Rb₂BaThSe₄ (#10)
functional: r2SCAN
V/N: 35.9 Å³/atom

Mn₂GeS₄ (#121)
functional: GW (G0W0@r2SCAN)
theoretical lowest direct bandgap: 3.141 eV

CN (#58), (010)-plane biaxial strain: -4.5%
functional: optB88-vdW
V/N: 6.0 Å³/atom

wurtzite boron phosphide, -1.6% [0001] uniaxial strain
functional: r2SCAN
average transverse strain: 0.069 %

LiBa₂AgP₂ (#187)
functional: PBEsol
remark: doubtful: two programs disagree under PBEsol
directionally averaged lattice thermal conductivity κ_L at room temperature: 2.533 W/m-K
lattice thermal conductivity perpendicular to the c axis at room temperature: 2.800 W/m-K
κ_ph ∥ c at room temperature: 1.998 W/m-K
average lattice thermal conductivity of the isotopically pure crystal at room temperature: 2.548 W/m-K

1T-hafnium disulfide (#164), sheared by +2.4% between the [11̄00] and [112̄0] axes
functional: HSE06+D3(BJ)
theoretical lowest direct bandgap: 2.746 eV

Rb₂PdAuF₆ (#225)
functional: HSE06
formation energy from the elements: -1.76 eV per atom

CuAl₂Se₃I (#8)
functional: PBEsol
CBM effective mass: 0.17 m0

Fr₂RbH₃ (#139), (100)-plane biaxial strain: -1%
functional: r2SCAN
V/N: 31.6 Å³/atom

CsRbAl₂S₄ (#5)
functional: HSE06
theoretical band gap E_g: 4.40 eV

YSc₃C₂ (#166)
functional: HSE12s
stiffness matrix element C33: 141.4 GPa
stiffness matrix element C44: 29.97 GPa
maximum phonon frequency at Γ (simulation cell): 585.9 1/cm
alloy formation enthalpy from the R3̄m parent compounds Y₂C and Sc₂C: 24.70 meV atom⁻¹
polycrystalline Poisson's ratio ν (Hill average): 0.242
longitudinal sound speed in the polycrystalline material: 6.560 km s⁻¹

Sc4PS3 (Pm-3m)
functional: r2SCAN
V/N: 18.0 Å³/atom

Y2PdAuAl4 (Amm2)
functional: PBEsol
formation energy from the elements: -0.78 eV per atom

TaMoSi (P-62m)
functional: MS2
near-Fermi-level density of states (DOS, window half-width ≈ 0.2 eV): 0.342 states/eV per atom

MgMnNi₂C (#123)
functional: PBEsol
remark: not the ground state
magnetization M: 0.27 μB per atom

BeZnGe₂As₄ (#82), ε = +1% along [110], all other strain components zero
functional: r2SCAN
softest optical mode frequency at q = 0 (negative if unstable): 91.07 1/cm